Crystal & System & Functional & Remark & Result \\
\hline
gaseous ScCl & name: scandium monochloride & binary-encounter-Bethe (BEB) theory on Hartree-Fock orbitals with an ωB97M-V threshold & not checked against measurements; its ionization threshold is unsure; Hartree-Fock's electronic state may differ from DFT's; a ground state's spin is unsure; spin-contaminated & maximum of the total ionization cross section σ$_{ion}$(E) for electron collisions 7.93 Å²; incident electron energy at maximum ionization cross section 56 eV \\
amorphous mixed oxide of indium, gallium and zinc in the atomic proportions 5:1:3 & O atom (of a hydroxyl; neighbours Zn at 1.91 Å (which has 4 O), Zn at 1.97 Å (4 O), Zn at 2.12 Å (5 O); H at 1.007 Å; 1.01 Å from the defect) at interstitial H (charge -1; as a hydroxyl; nearest metals Zn at 2.5 Å, Zn at 2.6 Å, Zn at 2.6 Å, In at 2.9 Å and In at 2.9 Å) & LAK ΔSCF on r2SCAN geometries & a learned potential made the glass; metals trap two of the electrons, and in HSE06 such forms are almost never as stable as charge +1; includes a lasting rearrangement of the glass; without the cell's charged background, about 0.2 eV higher per unit of positive charge & O 1s core-level shift (CLS) from the mean O binding energy in the pristine film 0.99 eV \\
bare RuAl (110) substrate & N atom (bonded to 2 C and Sn; one of 2 alike) of intact adsorbed Sn(NMe2)4, θ = 1.00 nm⁻² & r2SCAN+rVV10 & partly dissociated, with a bond stretched by over 18%; at best metastable, as a reacted form is lower & min. N-C bond distance 1.44 Å; maximum N–C bond length 1.45 Å; nitrogen–tin bond length 2.06 Å; vertical distance above the highest heavy atom of the adsorbate-free surface 3.6 Å \\
aqueous SiH$_2$(GeH$_3$)-GeH$_3$ + NH$_2$O⁻ reaction (Si–Ge cleavage, SiGe cluster model) & 3 additional explicit H₂O, etchant at 1 mol L⁻¹, associative reaction path & PBE0-D3(BJ)/SMD//B3LYP-D4 & this method missed its lab check & G(reactant complex) − G(separated reactants) at 25 °C 26.9 kJ mol⁻¹; relative free energy ΔG of the adduct IM1 at 25 °C (separated reactants taken as zero) 8.0 kJ mol⁻¹; G$_{rel}$(TS2) at 25 °C (Si–Ge bond rupture, isolated reactants = 0) 62.1 kJ mol⁻¹; G$_{rel}$ of intermediate 2 after bond scission and attachment of a new group to the center (25 °C, reference: separated reactants) 24.6 kJ mol⁻¹; ΔG‡ of TS3 for Si–O formation with H transfer at 25 °C, measured from the separated reactants 45.3 kJ mol⁻¹; Gibbs free energy change from the separated reactants to the product complex at 25 °C -33.0 kJ mol⁻¹ \\